First-principles data

Crystal, Space group, System, Method, Result
W4Mo, R-3m, "+2% biaxial strain in the (0001) plane, other dimensions held", PBEsol, mean nearest-neighbour (NN) spacing 2.728 Å; minimum distance from W to its nearest neighbors 2.727 Å; maximum distance from W to its first-shell neighbors 2.776 Å
Ta2CoNiSi2, R3m, +2.25% shear strain between [11-20] and [1-100], PBEsol, mean nearest-neighbour (NN) spacing 2.399 Å; minimum distance from Ta to its nearest neighbors 2.394 Å; maximum distance from Ta to its first-shell neighbors 2.440 Å
Co7Fe9, No. 221, "uniaxial strain ∥ [110]: -2.4%, transverse dimensions constant", PBE, mean nearest-neighbour (NN) spacing 2.423 Å; minimum distance from Fe to its nearest neighbors 2.423 Å; maximum distance from Fe to its first-shell neighbors 2.464 Å
NbWO4, I-4m2, "+2.25% uniaxial strain along [100], other dimensions held", LDA, mean nearest-neighbour (NN) spacing 1.981 Å; minimum distance from O to its nearest neighbors 1.966 Å; maximum distance from O to its first-shell neighbors 2.125 Å
MgSiO3, C2/m, "+2% biaxial strain in the (001) plane, other dimensions held", PBEsol, mean nearest-neighbour (NN) spacing 1.786 Å; minimum distance from Si to its nearest neighbors 1.636 Å; maximum distance from Si to its first-shell neighbors 1.636 Å
ordered Ge0.4Si0.6, No. 160, "biaxially strained by +2.4% in the (0001) plane, cell otherwise fixed", PBE, mean nearest-neighbour (NN) spacing 2.423 Å; minimum distance from Ge to its nearest neighbors 2.435 Å; maximum distance from Ge to its first-shell neighbors 2.504 Å
K2Zn3P2Br2, Ima2, +4.5% shear strain between [001] and [100], PBE, mean nearest-neighbour (NN) spacing 2.610 Å; minimum distance from K to its nearest neighbors 3.391 Å; maximum distance from K to its first-shell neighbors 4.367 Å
Mo2Nb2Se5Te3, No. 6, "uniaxial strain ∥ [001]: +1.6%, transverse dimensions constant", PBE+D3(BJ), mean nearest-neighbour (NN) spacing 2.611 Å; minimum distance from Mo to its nearest neighbors 2.543 Å; maximum distance from Mo to its first-shell neighbors 2.725 Å
Sc2Y3GaN6, P4mm, on the lattice of Sc2In3GaN6, PBE, mean nearest-neighbour (NN) spacing 2.191 Å; mean distance between the yttrium site and the 6 closest atoms 2.323 Å
Cd4SSe2Te, No. 156, "biaxially strained by +1.5% in the (0001) plane, cell otherwise fixed", r2SCAN, mean nearest-neighbour (NN) spacing 2.666 Å; minimum distance from Se to its nearest neighbors 2.684 Å; maximum distance from Se to its first-shell neighbors 2.697 Å
A15 Nb3Sb, -, "uniaxial strain ∥ [110]: +2%, transverse dimensions constant", PBE, mean nearest-neighbour (NN) spacing 2.733 Å; minimum distance from Sb to its nearest neighbors 2.961 Å; maximum distance from Sb to its first-shell neighbors 2.998 Å
MoReS4, -, "sheet, +1% uniaxial strain along a shortest lattice vector, other dimensions held", PBEsol, mean nearest-neighbour (NN) spacing 2.377 Å; height difference Δz between the highest and lowest atoms 3.272 Å; minimum distance from Re to its nearest neighbors 2.359 Å; maximum distance from Re to its first-shell neighbors 2.396 Å
TiSnPb2O6, No. 25, under +2.25% shear between [100] and [010], PBE, mean nearest-neighbour (NN) spacing 2.042 Å; minimum distance from Sn to its nearest neighbors 1.965 Å; maximum distance from Sn to its first-shell neighbors 2.078 Å
ZnMgSSe, No. 156, "biaxially strained by +2% in the (0001) plane, cell otherwise fixed", PBE, mean nearest-neighbour (NN) spacing 2.476 Å; minimum distance from Mg to its nearest neighbors 2.481 Å; maximum distance from Mg to its first-shell neighbors 2.616 Å
GdInPb, P63/mmc, on the lattice of GdAgPb, PBE, mean nearest-neighbour (NN) spacing 3.023 Å; mean distance between the indium site and the 3 closest atoms 2.846 Å
ordered Hf0.5Zr0.5O2, No. 115, "biaxially strained by +1.5% in the (001) plane, cell otherwise fixed", LDA, mean nearest-neighbour (NN) spacing 2.075 Å; minimum distance from Hf to its nearest neighbors 2.069 Å; maximum distance from Hf to its first-shell neighbors 2.344 Å